Relaxed structures from a DFT study of these cases:
- bis(cyclopentadienyl)dimethylhafnium adsorbed on a full inhibitor layer of pyridine (bound by pyridine → C5H4N* + ½ H2; 4.7 per nm²) on bare Cu(111)
- the reaction HfCp2Me2 → HfC11H13* + CH3* (HfCp2Me2 = bis(cyclopentadienyl)dimethylhafnium) at a full inhibitor layer of pyridine (bound by pyridine → C5H4N* + ½ H2; 4.7 per nm²) on bare Cu(111)
- the reaction [C5H4N]* + HfCp2Me2 → Me* + [C5H4N]Hf(C5H5)2Me* (HfCp2Me2 = bis(cyclopentadienyl)dimethylhafnium) at a full inhibitor layer of pyridine (bound by pyridine → C5H4N* + ½ H2; 4.7 per nm²) on bare Cu(111)
- bis(cyclopentadienyl)dimethylhafnium adsorbed on a full inhibitor layer of pyridine (bound by pyridine → C5H4N* + ½ H2; 4.7 per nm²), less one molecule per cell, on bare Cu(111)
- the reaction HfCp2Me2 → Hf(C5H5)2Me* + Me* (HfCp2Me2 = bis(cyclopentadienyl)dimethylhafnium) at a full inhibitor layer of pyridine (bound by pyridine → C5H4N* + ½ H2; 4.7 per nm²), less one molecule per cell, on bare Cu(111)
- the reaction [C5H4N]* + HfCp2Me2 → Me* + [C5H4N]Hf(C5H5)2Me* (HfCp2Me2 = bis(cyclopentadienyl)dimethylhafnium) at a full inhibitor layer of pyridine (bound by pyridine → C5H4N* + ½ H2; 4.7 per nm²), less one molecule per cell, on bare Cu(111)
- the reaction HfCp2Me2 → HfC11H13* + CH3* (HfCp2Me2 = bis(cyclopentadienyl)dimethylhafnium) at a full inhibitor layer of pyridine (bound by pyridine → C5H4N* + ½ H2; 4.7 per nm²), less one molecule per cell, on bare Cu(111)

They can include metastable forms and reference structures, such as a clean host or a free molecule. Learned potentials proposed many of the starting structures, and made any amorphous part.

A slab (C47Cu108H44HfN7), relaxed in r2SCAN+rVV10 with the first 54 atoms held:
207
Lattice="13.0813 0 0 -6.5407 11.3288 0 0 0 30" pbc="T T F"
Cu 2.907 0 6
Cu 7.267 0 6
Cu 11.628 0 6
Cu 0.727 1.259 6
Cu 5.087 1.259 6
Cu 9.448 1.259 6
Cu -1.454 2.518 6
Cu 2.907 2.518 6
Cu 7.267 2.518 6
Cu 0.727 3.776 6
Cu 5.087 3.776 6
Cu 9.448 3.776 6
Cu -1.454 5.035 6
Cu 2.907 5.035 6
Cu 7.267 5.035 6
Cu -3.634 6.294 6
Cu 0.727 6.294 6
Cu 5.087 6.294 6
Cu -1.454 7.553 6
Cu 2.907 7.553 6
Cu 7.267 7.553 6
Cu -3.634 8.811 6
Cu 0.727 8.811 6
Cu 5.087 8.811 6
Cu -5.814 10.07 6
Cu -1.453 10.07 6
Cu 2.907 10.07 6
Cu 1.454 0 8.056
Cu 5.814 0 8.056
Cu 10.174 0 8.056
Cu -0.727 1.259 8.056
Cu 3.634 1.259 8.056
Cu 7.994 1.259 8.056
Cu 1.454 2.518 8.056
Cu 5.814 2.518 8.056
Cu 10.174 2.518 8.056
Cu -0.727 3.776 8.056
Cu 3.634 3.776 8.056
Cu 7.994 3.776 8.056
Cu -2.907 5.035 8.056
Cu 1.454 5.035 8.056
Cu 5.814 5.035 8.056
Cu -0.727 6.294 8.056
Cu 3.634 6.294 8.056
Cu 7.994 6.294 8.056
Cu -2.907 7.553 8.056
Cu 1.454 7.553 8.056
Cu 5.814 7.553 8.056
Cu -5.087 8.811 8.056
Cu -0.727 8.811 8.056
Cu 3.634 8.811 8.056
Cu -2.907 10.07 8.056
Cu 1.454 10.07 8.056
Cu 5.814 10.07 8.056
Cu 0 0.021 10.103
Cu 8.706 0.01 10.139
Cu 2.174 1.249 10.051
Cu 6.544 1.242 10.052
Cu 10.897 1.241 10.143
Cu 8.742 2.5 10.108
Cu 2.181 3.762 10.134
Cu 6.522 3.778 10.14
Cu 10.898 3.771 10.057
Cu 0.001 5.01 10.103
Cu 4.36 5 10.088
Cu 8.715 5.01 10.142
Cu -2.212 6.305 10.105
Cu 2.159 6.279 10.07
Cu 8.701 7.528 10.051
Cu -0.014 7.561 10.097
Cu 4.377 7.554 10.092
Cu -2.175 8.788 10.127
Cu 2.159 8.811 10.075
Cu 6.531 8.789 10.138
Cu -4.393 10.053 10.074
Cu 4.384 10.061 10.106
Cu -2.167 11.311 10.092
Cu -0.007 2.513 10.164
Cu 4.365 2.496 10.156
Cu 6.524 6.264 10.151
Cu -0.017 10.053 10.152
Cu 7.293 2.483 12.044
Cu 2.888 7.567 12.031
Cu -3.646 11.275 12.037
Cu 2.927 2.411 12.142
Cu -1.48 5.07 12.056
Cu 2.891 5.093 12.117
Cu 0.698 6.314 12.1
Cu 5.034 6.257 12.149
Cu -3.692 8.803 12.059
Cu 2.933 10.049 12.072
Cu -5.807 10.099 12.133
Cu 7.227 0.003 12.204
Cu 11.686 0.035 12.172
Cu 9.4 1.142 12.226
Cu 5.148 1.217 12.154
Cu 0.793 1.274 12.203
Cu -1.462 2.585 12.167
Cu 9.515 3.77 12.179
Cu 0.699 3.887 12.229
Cu 7.264 4.908 12.224
Cu 9.419 6.339 12.166
Cu -1.478 7.495 12.228
Cu 7.279 7.538 12.165
Cu 5.076 8.725 12.214
Cu 0.808 8.845 12.182
Cu -1.563 9.963 12.197
Cu 5.085 3.668 12.26
C 6.033 0.374 13.843
C 1.8 2.109 13.828
C 10.426 2.9 13.837
C 4.032 5.534 13.775
C 8.088 6.824 13.842
C 5.603 10.696 13.94
C -0.647 7.496 13.994
N 9.74 1.741 14.095
N 1.195 3.315 14.076
N 4.61 4.336 14.117
N 7.72 5.521 14.08
N 0.464 8.29 14.059
N 5.477 9.34 14.075
N -1.331 10.63 14.067
H 3.045 7.277 14.535
H 2.754 0.417 14.743
H -1.581 4.512 14.736
H 7.105 1.961 14.794
C 3.511 6.337 14.805
H -4.317 8.639 14.758
C 2.277 1.373 14.927
C 10.928 3.617 14.934
C 8.504 7.6 14.938
C 6.457 1.11 14.961
H -0.566 1.196 15.003
C 12.426 0.119 15.089
H -2.057 6.395 15.181
C -1.145 6.976 15.202
C 1.068 8.564 15.22
H 1.932 9.224 15.157
C 9.56 1.299 15.338
C 1.058 3.785 15.316
C 7.8 4.991 15.3
H 5.601 7.654 15.251
C 5.667 8.735 15.251
C -1.737 10.3 15.29
H 9.039 0.352 15.44
H 7.535 3.943 15.39
C 4.698 3.964 15.395
H 0.602 4.766 15.412
H -2.388 9.435 15.36
H 5.135 2.992 15.58
C 3.616 5.958 16.132
C 6.056 0.762 16.243
C 2.118 1.845 16.221
C 10.709 3.185 16.235
C 8.548 7.065 16.217
C 6.043 10.833 16.321
C 10.008 2.004 16.45
C 1.49 3.069 16.425
C 4.237 4.753 16.44
C 8.202 5.73 16.405
C -0.512 7.236 16.409
C 0.626 8.04 16.422
C 5.951 9.448 16.405
C -1.335 11.003 16.418
H 3.206 6.592 16.91
H 2.487 1.267 17.063
H 6.402 1.338 17.098
H -1.987 3.757 17.074
H -4.224 7.678 17.058
H 12.794 0.104 17.202
H -0.908 6.829 17.336
H 1.142 8.275 17.345
H 6.112 8.918 17.338
H 9.832 1.611 17.444
H 1.362 3.484 17.418
H 8.244 5.262 17.381
H 3.327 9.568 17.401
H -1.672 10.693 17.401
H 4.336 4.409 17.463
H 0.894 10.561 17.952
C 3.069 10.205 18.235
C 1.797 10.754 18.51
H 4.381 7.545 18.565
H 1.975 6.397 18.905
C 3.973 10.69 19.216
H -0.127 8.284 19.251
H 5.027 10.461 19.272
C 3.883 7.376 19.508
C 8.451 0.237 19.66
C 2.623 6.765 19.687
C 9.796 0.206 20.092
H 7.642 0.756 20.151
C 0.179 8.794 20.17
H -0.386 9.731 20.215
Hf 2.38 9.182 20.399
C 4.377 7.741 20.783
H 10.193 0.709 20.96
H -0.155 8.167 21.004
H 5.318 8.231 20.983
C 2.346 6.735 21.075
H 1.448 6.348 21.53
C 3.431 7.328 21.752
C 2.24 9.967 22.495
H 1.653 10.89 22.526
H 3.517 7.466 22.818
H 3.203 10.185 22.97
H 1.734 9.231 23.13

A slab (C47Cu108H44HfN7), relaxed in r2SCAN+rVV10 with the first 54 atoms held:
207
Lattice="13.0813 0 0 -6.5407 11.3288 0 0 0 30" pbc="T T F"
Cu 2.907 0 6
Cu 7.267 0 6
Cu 11.628 0 6
Cu 0.727 1.259 6
Cu 5.087 1.259 6
Cu 9.448 1.259 6
Cu -1.454 2.518 6
Cu 2.907 2.518 6
Cu 7.267 2.518 6
Cu 0.727 3.776 6
Cu 5.087 3.776 6
Cu 9.448 3.776 6
Cu -1.454 5.035 6
Cu 2.907 5.035 6
Cu 7.267 5.035 6
Cu -3.634 6.294 6
Cu 0.727 6.294 6
Cu 5.087 6.294 6
Cu -1.454 7.553 6
Cu 2.907 7.553 6
Cu 7.267 7.553 6
Cu -3.634 8.811 6
Cu 0.727 8.811 6
Cu 5.087 8.811 6
Cu -5.814 10.07 6
Cu -1.453 10.07 6
Cu 2.907 10.07 6
Cu 1.454 0 8.056
Cu 5.814 0 8.056
Cu 10.174 0 8.056
Cu -0.727 1.259 8.056
Cu 3.634 1.259 8.056
Cu 7.994 1.259 8.056
Cu 1.454 2.518 8.056
Cu 5.814 2.518 8.056
Cu 10.174 2.518 8.056
Cu -0.727 3.776 8.056
Cu 3.634 3.776 8.056
Cu 7.994 3.776 8.056
Cu -2.907 5.035 8.056
Cu 1.454 5.035 8.056
Cu 5.814 5.035 8.056
Cu -0.727 6.294 8.056
Cu 3.634 6.294 8.056
Cu 7.994 6.294 8.056
Cu -2.907 7.553 8.056
Cu 1.454 7.553 8.056
Cu 5.814 7.553 8.056
Cu -5.087 8.811 8.056
Cu -0.727 8.811 8.056
Cu 3.634 8.811 8.056
Cu -2.907 10.07 8.056
Cu 1.454 10.07 8.056
Cu 5.814 10.07 8.056
Cu 2.174 1.247 10.05
Cu 8.703 7.528 10.05
Cu 0.001 0.019 10.101
Cu 8.707 0.008 10.138
Cu 6.544 1.239 10.051
Cu 10.899 1.24 10.142
Cu 8.742 2.497 10.105
Cu 2.182 3.759 10.137
Cu 6.522 3.776 10.135
Cu 10.898 3.771 10.056
Cu 0.002 5.009 10.103
Cu 4.359 4.999 10.088
Cu 8.713 5.01 10.142
Cu -2.212 6.305 10.108
Cu 2.161 6.276 10.072
Cu -0.015 7.559 10.099
Cu 4.377 7.554 10.092
Cu -2.172 8.787 10.131
Cu 2.16 8.808 10.075
Cu 6.533 8.787 10.141
Cu -4.392 10.051 10.072
Cu 4.386 10.059 10.105
Cu -2.165 11.308 10.092
Cu -0.007 2.512 10.164
Cu 4.363 2.491 10.152
Cu 6.523 6.265 10.15
Cu -0.015 10.051 10.153
Cu 7.292 2.48 12.041
Cu 2.891 7.562 12.035
Cu -3.644 11.272 12.036
Cu 2.926 2.405 12.143
Cu -1.481 5.069 12.056
Cu 2.889 5.092 12.121
Cu 0.699 6.309 12.101
Cu 5.036 6.261 12.145
Cu -3.688 8.804 12.058
Cu 2.938 10.043 12.071
Cu -5.804 10.097 12.135
Cu 7.234 0.002 12.202
Cu 11.688 0.033 12.167
Cu 9.407 1.137 12.223
Cu 5.15 1.211 12.152
Cu 0.792 1.272 12.197
Cu -1.465 2.588 12.168
Cu 5.077 3.661 12.242
Cu 9.507 3.769 12.17
Cu 0.697 3.883 12.234
Cu 7.251 4.904 12.22
Cu 9.417 6.337 12.168
Cu -1.478 7.493 12.243
Cu 7.288 7.536 12.166
Cu 5.081 8.724 12.216
Cu 0.811 8.841 12.178
Cu -1.559 9.962 12.206
C 6.055 0.372 13.843
C 1.823 2.122 13.829
C 10.402 2.908 13.829
C 4.084 5.554 13.777
C 8.115 6.789 13.837
C 5.604 10.694 13.934
C -0.64 7.512 14.008
N 9.748 1.732 14.091
N 1.18 3.307 14.084
N 4.586 4.315 14.087
N 7.672 5.513 14.083
N 0.479 8.295 14.057
N 5.487 9.338 14.079
N -1.315 10.635 14.075
H 3.139 7.303 14.575
H 2.783 0.431 14.739
H -1.676 4.568 14.722
H -4.216 8.578 14.747
H 7.139 1.959 14.783
C 3.552 6.331 14.821
C 2.273 1.369 14.927
C 10.864 3.654 14.924
C 8.539 7.559 14.934
C 6.489 1.109 14.957
H -0.575 1.204 14.984
C 12.425 0.127 15.077
H 1.974 9.215 15.129
H -2.047 6.436 15.221
C -1.127 7.005 15.226
C 1.104 8.566 15.207
C 9.569 1.296 15.335
C 0.979 3.739 15.328
C 4.589 3.873 15.346
C 7.674 5.003 15.313
H 5.631 7.66 15.266
C 5.69 8.742 15.258
C -1.718 10.314 15.302
H 9.076 0.334 15.44
H 7.341 3.975 15.409
H 0.496 4.706 15.43
H -2.376 9.455 15.379
H 4.963 2.87 15.498
C 3.576 5.886 16.13
C 6.098 0.767 16.242
C 2.048 1.801 16.226
C 10.639 3.23 16.226
C 8.515 7.043 16.221
C 6.058 10.85 16.31
C 9.978 2.027 16.445
C 1.38 3.002 16.435
C 4.123 4.637 16.406
C 8.081 5.737 16.42
C -0.473 7.26 16.422
C 0.674 8.05 16.417
C 5.977 9.465 16.405
C -1.302 11.016 16.425
H 3.156 6.497 16.92
H 2.393 1.206 17.066
H 6.456 1.34 17.093
H -2.095 3.828 17.064
H -4.248 7.651 17.063
H 12.811 0.129 17.184
H 1.21 8.277 17.331
H 6.153 8.943 17.34
H 9.801 1.641 17.441
H 1.194 3.384 17.432
H 4.155 4.24 17.413
H 8.059 5.285 17.404
H -0.861 6.863 17.357
H 3.343 9.663 17.384
H -1.639 10.712 17.41
H 0.875 10.485 18.056
C 3.081 10.28 18.231
H 4.426 7.618 18.389
C 1.788 10.735 18.574
H 2.186 6.32 19.113
H 5.063 10.666 19.176
C 3.995 10.82 19.172
H 0.11 8.149 19.312
C 4.076 7.464 19.398
C 8.44 0.217 19.725
C 2.905 6.773 19.78
C 9.804 0.276 20.091
H 7.622 0.677 20.258
C 0.406 8.628 20.251
Hf 2.572 9.198 20.415
H -0.231 9.512 20.368
C 4.711 7.93 20.577
H 5.631 8.491 20.622
H 10.208 0.801 20.943
H 0.151 7.927 21.053
C 2.823 6.8 21.192
C 3.941 7.504 21.684
H 2.027 6.379 21.786
C 2.453 9.958 22.52
H 1.771 10.812 22.585
H 4.157 7.705 22.721
H 3.41 10.284 22.941
H 2.068 9.174 23.182

A slab (C47Cu108H44HfN7), relaxed in r2SCAN+rVV10 with the first 54 atoms held:
207
Lattice="13.0813 0 0 -6.5407 11.3288 0 0 0 30" pbc="T T F"
Cu 2.907 0 6
Cu 7.267 0 6
Cu 11.628 0 6
Cu 0.727 1.259 6
Cu 5.087 1.259 6
Cu 9.448 1.259 6
Cu -1.454 2.518 6
Cu 2.907 2.518 6
Cu 7.267 2.518 6
Cu 0.727 3.776 6
Cu 5.087 3.776 6
Cu 9.448 3.776 6
Cu -1.454 5.035 6
Cu 2.907 5.035 6
Cu 7.267 5.035 6
Cu -3.634 6.294 6
Cu 0.727 6.294 6
Cu 5.087 6.294 6
Cu -1.454 7.553 6
Cu 2.907 7.553 6
Cu 7.267 7.553 6
Cu -3.634 8.811 6
Cu 0.727 8.811 6
Cu 5.087 8.811 6
Cu -5.814 10.07 6
Cu -1.453 10.07 6
Cu 2.907 10.07 6
Cu 1.454 0 8.056
Cu 5.814 0 8.056
Cu 10.174 0 8.056
Cu -0.727 1.259 8.056
Cu 3.634 1.259 8.056
Cu 7.994 1.259 8.056
Cu 1.454 2.518 8.056
Cu 5.814 2.518 8.056
Cu 10.174 2.518 8.056
Cu -0.727 3.776 8.056
Cu 3.634 3.776 8.056
Cu 7.994 3.776 8.056
Cu -2.907 5.035 8.056
Cu 1.454 5.035 8.056
Cu 5.814 5.035 8.056
Cu -0.727 6.294 8.056
Cu 3.634 6.294 8.056
Cu 7.994 6.294 8.056
Cu -2.907 7.553 8.056
Cu 1.454 7.553 8.056
Cu 5.814 7.553 8.056
Cu -5.087 8.811 8.056
Cu -0.727 8.811 8.056
Cu 3.634 8.811 8.056
Cu -2.907 10.07 8.056
Cu 1.454 10.07 8.056
Cu 5.814 10.07 8.056
Cu 2.179 1.246 10.042
Cu 6.539 1.251 10.047
Cu 8.687 7.522 10.043
Cu 2.169 8.814 10.048
Cu 0.009 0.014 10.089
Cu 8.713 0.025 10.137
Cu 10.903 1.248 10.132
Cu -0.002 2.52 10.145
Cu 4.358 2.492 10.144
Cu 8.742 2.499 10.086
Cu -2.166 3.798 10.056
Cu 2.17 3.767 10.138
Cu 6.513 3.786 10.129
Cu 4.349 5.01 10.098
Cu 8.699 5.009 10.086
Cu -2.148 6.276 10.11
Cu 2.117 6.281 10.092
Cu -0.028 7.546 10.141
Cu 4.371 7.551 10.107
Cu -2.159 8.768 10.123
Cu -4.391 10.044 10.07
Cu -0.018 10.061 10.118
Cu 4.4 10.059 10.098
Cu -2.167 11.3 10.095
Cu -0.017 5.014 10.185
Cu 6.513 6.276 10.188
Cu 6.536 8.775 10.173
Cu 7.298 2.496 12.029
Cu -3.606 6.257 11.987
Cu 2.866 7.574 12.029
Cu -3.68 8.796 12.031
Cu 2.939 10.077 12.04
Cu -3.641 11.267 12.029
Cu 11.708 0.05 12.148
Cu 2.941 2.399 12.135
Cu -1.457 2.626 12.107
Cu 9.508 3.795 12.069
Cu 2.842 5.108 12.117
Cu 0.797 8.882 12.085
Cu -5.808 10.093 12.149
Cu 7.25 0.027 12.171
Cu 5.157 1.202 12.159
Cu 0.794 1.269 12.162
Cu 5.094 3.665 12.215
Cu 0.701 3.86 12.241
Cu 7.289 4.942 12.218
Cu 0.606 6.316 12.231
Cu 4.987 6.26 12.202
Cu 5.038 8.74 12.244
Cu -1.553 9.938 12.188
Cu 9.426 1.171 12.256
Cu 7.256 7.545 12.266
Cu -1.52 7.438 12.499
C 10.413 3.068 13.705
C 6.106 0.298 13.828
C 1.823 2.053 13.799
C 3.932 5.421 13.801
C -0.167 7.349 14.041
Cu -3.543 7.506 13.968
N 0.732 8.388 13.963
C 5.521 10.748 13.951
N 9.797 1.906 14.103
N 1.148 3.215 14.089
N 4.556 4.228 14.055
N 7.473 5.496 14.128
C 7.559 6.875 14.093
N 5.191 9.433 14.124
N -1.271 10.566 14.059
H -1.73 4.857 14.339
H 2.82 0.35 14.65
C -2.211 3.954 14.691
H 2.85 7.042 14.693
H 7.244 1.838 14.769
H 2.025 9.737 14.817
C 6.58 1.003 14.945
C 2.289 1.27 14.871
C 3.379 6.119 14.888
H -0.498 1.233 14.973
C 1.341 8.919 15.029
C 12.324 0.189 15.093
H 7.525 3.748 15.198
C 4.649 3.751 15.297
C 7.572 4.828 15.273
C -0.434 6.884 15.349
C 7.778 7.549 15.323
H 7.772 8.637 15.332
C 5.092 8.897 15.343
C -1.654 10.228 15.287
C 9.671 1.609 15.394
H 5.112 2.779 15.401
C 0.943 3.593 15.351
H 4.86 7.842 15.383
H -2.325 9.371 15.362
H 0.443 4.543 15.491
H -1.183 6.12 15.498
H 9.216 0.652 15.627
C 10.7 3.669 16.038
C 6.209 0.645 16.232
C 2.051 1.647 16.183
C 3.511 5.649 16.185
C 1.127 8.443 16.308
C 10.094 2.47 16.402
C 1.361 2.827 16.432
C 4.167 4.442 16.397
C -1.209 10.91 16.412
C 5.67 10.971 16.363
C 7.722 5.459 16.505
C 7.813 6.84 16.531
C 0.214 7.402 16.46
C 5.306 9.635 16.497
H -2.042 4.365 16.801
H 2.403 1.025 17.002
H 3.089 6.209 17.014
H 6.592 1.197 17.087
H 12.397 0.258 17.238
H 1.646 8.885 17.15
H 9.965 2.189 17.44
H 1.165 3.172 17.441
H 4.276 4.019 17.388
H 7.75 4.866 17.411
H -0.007 7.007 17.446
H -1.527 10.593 17.395
H 7.903 7.37 17.47
H 5.212 9.158 17.466
H -2.808 7.316 17.749
H -3.374 8.986 17.779
C -2.767 8.249 18.319
H -1.73 8.6 18.264
H 9.589 5.093 19.208
H -3.061 10.943 19.229
H -1.063 6.184 19.435
H 7.033 8.447 19.419
H 7.24 6.702 19.598
C -3.081 5.536 20.103
C 7.445 7.667 20.071
C -1.802 6.122 20.218
C -3.187 10.529 20.216
Hf -3.449 8.027 20.438
H -5.393 10.548 20.488
H -1.093 10.083 20.837
C -4.414 10.323 20.879
H 6.858 7.699 20.998
C -2.149 10.075 21.065
C 9.336 5.686 21.339
C -1.678 6.653 21.52
H 8.333 5.357 21.564
H -0.816 7.168 21.916
C -4.138 9.746 22.142
C -2.886 6.384 22.216
C -2.738 9.611 22.263
H -4.871 9.456 22.88
H -2.212 9.199 23.11
H -3.105 6.654 23.238

A slab (C47Cu108H44HfN7), relaxed in r2SCAN+rVV10 with the first 54 atoms held:
207
Lattice="13.0813 0 0 -6.5407 11.3288 0 0 0 30" pbc="T T F"
Cu 2.907 0 6
Cu 7.267 0 6
Cu 11.628 0 6
Cu 0.727 1.259 6
Cu 5.087 1.259 6
Cu 9.448 1.259 6
Cu -1.454 2.518 6
Cu 2.907 2.518 6
Cu 7.267 2.518 6
Cu 0.727 3.776 6
Cu 5.087 3.776 6
Cu 9.448 3.776 6
Cu -1.454 5.035 6
Cu 2.907 5.035 6
Cu 7.267 5.035 6
Cu -3.634 6.294 6
Cu 0.727 6.294 6
Cu 5.087 6.294 6
Cu -1.454 7.553 6
Cu 2.907 7.553 6
Cu 7.267 7.553 6
Cu -3.634 8.811 6
Cu 0.727 8.811 6
Cu 5.087 8.811 6
Cu -5.814 10.07 6
Cu -1.453 10.07 6
Cu 2.907 10.07 6
Cu 1.454 0 8.056
Cu 5.814 0 8.056
Cu 10.174 0 8.056
Cu -0.727 1.259 8.056
Cu 3.634 1.259 8.056
Cu 7.994 1.259 8.056
Cu 1.454 2.518 8.056
Cu 5.814 2.518 8.056
Cu 10.174 2.518 8.056
Cu -0.727 3.776 8.056
Cu 3.634 3.776 8.056
Cu 7.994 3.776 8.056
Cu -2.907 5.035 8.056
Cu 1.454 5.035 8.056
Cu 5.814 5.035 8.056
Cu -0.727 6.294 8.056
Cu 3.634 6.294 8.056
Cu 7.994 6.294 8.056
Cu -2.907 7.553 8.056
Cu 1.454 7.553 8.056
Cu 5.814 7.553 8.056
Cu -5.087 8.811 8.056
Cu -0.727 8.811 8.056
Cu 3.634 8.811 8.056
Cu -2.907 10.07 8.056
Cu 1.454 10.07 8.056
Cu 5.814 10.07 8.056
Cu 2.182 1.244 10.043
Cu 6.542 1.257 10.043
Cu 0.022 0.002 10.087
Cu 8.719 0.022 10.117
Cu 10.918 1.255 10.126
Cu -0.01 2.516 10.149
Cu 4.361 2.497 10.136
Cu 8.751 2.505 10.085
Cu -2.169 3.794 10.066
Cu 2.158 3.762 10.134
Cu 6.525 3.79 10.128
Cu 4.356 5.005 10.096
Cu 8.706 5.016 10.099
Cu -2.156 6.27 10.116
Cu 2.124 6.269 10.07
Cu 4.365 7.54 10.092
Cu 8.685 7.532 10.064
Cu -0.028 7.555 10.109
Cu -2.169 8.776 10.147
Cu 2.155 8.81 10.058
Cu -4.405 10.043 10.101
Cu -0.024 10.064 10.123
Cu 4.392 10.065 10.087
Cu -2.171 11.303 10.1
Cu -0.019 4.993 10.159
Cu 6.515 6.281 10.192
Cu 6.535 8.786 10.188
Cu 7.326 2.497 12.03
Cu -3.619 6.302 12.022
Cu 2.839 7.546 12.014
Cu 2.922 10.057 12.037
Cu -3.659 11.281 12.039
Cu 7.289 0.038 12.146
Cu 11.73 0.058 12.132
Cu 5.177 1.213 12.14
Cu 0.799 1.296 12.141
Cu 2.947 2.433 12.119
Cu -1.454 2.655 12.146
Cu 9.518 3.813 12.091
Cu 2.851 5.078 12.096
Cu 0.625 6.287 12.126
Cu -3.698 8.806 12.084
Cu 0.772 8.898 12.121
Cu 9.487 1.159 12.194
Cu 5.127 3.667 12.203
Cu 7.314 4.945 12.216
Cu 4.989 6.255 12.217
Cu 4.982 8.711 12.179
Cu -1.567 9.972 12.215
Cu 0.689 3.829 12.282
Cu 7.267 7.552 12.29
Cu 7.231 10.117 12.29
Cu -1.504 7.451 12.352
C 6.232 0.324 13.815
C 2.005 2.151 13.827
C 10.272 3.103 13.778
C 3.917 5.366 13.789
C -0.026 7.131 13.838
C 5.85 10.497 13.864
N 9.961 1.786 14.022
N 4.586 4.198 14.042
N 0.613 8.337 13.994
N 4.987 9.444 14.021
N 7.382 5.476 14.126
C 7.273 6.843 14.112
Cu -3.736 7.524 14.097
N -1.224 10.667 14.054
N 1.051 3.074 14.176
H 3.36 0.668 14.565
H 7.481 1.794 14.737
H -2.549 5.016 14.706
H 2.66 6.867 14.65
C 2.614 1.397 14.848
H 0.341 0.71 14.92
C 6.759 1.011 14.922
C 10.401 3.955 14.885
H -0.678 5.395 14.863
C 3.265 5.995 14.859
C -0.178 6.341 14.983
C 6.223 11.196 15.022
H 7.499 3.731 15.201
H 3.835 8.258 15.24
C 1.034 8.767 15.183
C 4.503 9.106 15.217
H 1.506 9.745 15.194
H 9.65 0.248 15.347
C 9.88 1.304 15.26
C 4.633 3.686 15.27
C 7.361 4.803 15.276
C 7.045 7.502 15.332
H 6.992 8.581 15.334
C -1.641 10.383 15.29
H 5.147 2.741 15.373
H -2.398 9.611 15.364
C 0.683 3.195 15.458
H -0.123 3.879 15.671
C -3.059 7.457 15.934
C 3.351 5.49 16.149
H -2.007 7.678 16.089
C 6.377 0.687 16.215
C 2.288 1.583 16.18
C 10.282 3.467 16.18
C 0.273 6.763 16.222
H -3.265 6.442 16.298
C 0.881 8.011 16.335
C 5.752 10.83 16.275
C 10.047 2.111 16.379
C 4.052 4.313 16.36
C 4.863 9.768 16.381
C -1.126 11.03 16.406
C 1.279 2.486 16.49
C 7.134 5.417 16.497
C 6.927 6.791 16.517
H -3.669 8.136 16.536
H 2.794 1.021 16.958
H 10.361 4.143 17.027
H 2.855 5.997 16.969
H 6.811 1.212 17.061
H 0.141 6.132 17.097
H 12.602 0.06 17.153
H 4.129 3.864 17.342
H 1.231 8.395 17.286
H 4.465 9.442 17.335
H -4.676 9.977 17.349
H 9.973 1.682 17.371
H 7.092 4.814 17.396
H 6.732 7.319 17.449
H -1.476 10.762 17.394
H 0.954 2.651 17.511
H -2.512 8.823 18.42
C -4.328 10.103 18.364
H 8.971 6.097 18.584
C -3.16 9.525 18.925
H 0.716 0.173 19.262
H 5.411 9.887 19.412
C -4.923 10.92 19.368
H 6.445 5.896 19.49
C 8.632 6.319 19.585
H 5.059 8.221 19.912
C 5.745 9.062 20.044
C 7.306 6.191 20.071
Hf 7.936 8.615 20.11
C -3.044 9.965 20.262
H -2.583 6.964 20.618
C -4.139 10.814 20.553
C -3.645 6.775 20.664
H -2.276 9.667 20.96
H 5.604 9.406 21.089
C 7.283 6.596 21.418
H 2.23 0.004 21.484
C 8.6 6.983 21.797
H 6.403 6.654 22.042
H -4.162 7.279 22.784
